Li3N (P6/mmm, hexagonal) | r2SCAN | unit-cell edge length a 3.610 angstrom | unit-cell parameter c 3.856 angstrom [experimental value: a = 3.665, c = 3.889 Å]
AgY4La (P4/mmm, tetragonal) | HSE06 | electronic DOS in a window of about ±0.2 eV centered on the Fermi energy 1.271 states/eV per atom
D03 GaFe3, Be incorporated on the Fe sublattice (Be_Fe) (next to 4 Fe and 4 Ga), 1 in 24 | PBEsol | electronic DOS in a window of about ±0.4 eV centered on the Fermi energy 0.920 states/eV per atom | spin polarisation in the vicinity of the Fermi level -22.70 % | total magnetic moment per cell 44.36 Bohr magnetons | largest atomic spin magnetic moment 2.392 Bohr magnetons
stannite-type InMn2CuSe4, neutral interstitial Mn (Mn_i), 32-atom cell, from the pure elements | HSE06 (remark: doubtful: it includes the strain energy of another functional's geometry) | formation enthalpy 1.4 eV